Simulation summary

We ran PET-OMAD-S (machine-learned potential) on Zr4Si4Se3S (I4mm) and found that its shear modulus (Hill average) is 73.82 GPa, its Young's modulus (Hill average) is 181.8 GPa, its highest zone-centre vibration of the computed cell is 361.2 cm⁻¹, its energy of mixing from ZrSiS and ZrSiSe in the P4/nmm structure is 8.361 meV/atom, its Poisson's ratio (Hill average) is 0.232 and its longitudinal speed of sound in a polycrystal is 6.005 km/s.
We ran PET-OMat-S (machine-learned potential) on the beryllium cadmium mercury telluride BeCd2HgTe4 (I-42m) and found that its shear modulus (Hill average) is 17.13 GPa, its Young's modulus (Hill average) is 44.79 GPa, its elastic constant C11 is 53.11 GPa, its elastic constant C12 is 31.00 GPa, its elastic constant C13 is 31.76 GPa and its elastic constant C33 is 53.71 GPa.
We ran PET-OMat-S (machine-learned potential) on ScInPbBr6 (P312) and found that its shear modulus (Hill average) is 4.58 GPa, its Young's modulus (Hill average) is 12.29 GPa, its elastic constant C11 is 26.23 GPa, its elastic constant C12 is 16.76 GPa, its elastic constant C13 is 8.74 GPa and its elastic constant C33 is 12.09 GPa.
When Ta4Mo3 (R-3m) is calculated with MACE-MPA-0 (machine-learned potential), the shear modulus (Hill average) is 87.29 GPa, the Young's modulus (Hill average) is 235.8 GPa, the elastic constant C11 is 372.8 GPa, the elastic constant C12 is 201.2 GPa, the elastic constant C13 is 218.5 GPa and the elastic constant C33 is 351.6 GPa.
When Ag2Se (P212121) is calculated with PET-OMAD-S (machine-learned potential), the shear modulus (Hill average) is 16.16 GPa, the Young's modulus (Hill average) is 45.22 GPa, the Poisson's ratio (Hill average) is 0.399, the longitudinal speed of sound in a polycrystal is 3.344 km/s, the transverse speed of sound in a polycrystal is 1.370 km/s and the elastic Debye temperature is 173.2 K. Experiment gives it a Debye temperature of 141 K (298 K).
We ran PET-OMat-S (machine-learned potential) on Cu2HgGeS3Te (Cm) and found that its shear modulus (Hill average) is 23.79 GPa, its Young's modulus (Hill average) is 62.74 GPa, its highest zone-centre vibration of the computed cell is 329.2 cm⁻¹, its Poisson's ratio (Hill average) is 0.319, its longitudinal speed of sound in a polycrystal is 3.939 km/s and its transverse speed of sound in a polycrystal is 2.031 km/s.
We ran PET-OMat-S (machine-learned potential) on CaNiAu (Imma) and found that its shear modulus (Hill average) is 36.20 GPa, its Young's modulus (Hill average) is 95.46 GPa, its Poisson's ratio (Hill average) is 0.319, its longitudinal speed of sound in a polycrystal is 3.906 km/s, its transverse speed of sound in a polycrystal is 2.016 km/s and its elastic Debye temperature is 254.6 K.
We ran PET-OMAD-S (machine-learned potential) on SnZn4Te2Se3 (Cm) and found that its shear modulus (Hill average) is 13.91 GPa, its Young's modulus (Hill average) is 37.71 GPa, its Poisson's ratio (Hill average) is 0.355, its longitudinal speed of sound in a polycrystal is 3.348 km/s, its transverse speed of sound in a polycrystal is 1.588 km/s and its elastic Debye temperature is 179.0 K.